Computed values

Within r2SCAN+rVV10, Sb1 Te5 in P2/m is found to have a Sb 5s contribution to N(E_F) in states per eV per Sb atom of 0.13, a Sb 5p contribution to N(E_F) in states per eV per Sb atom of 0.13, a Te 5s contribution to N(E_F) in states per eV per Te atom of 0.025 and a Te 5p contribution to N(E_F) in states per eV per Te atom of 0.46.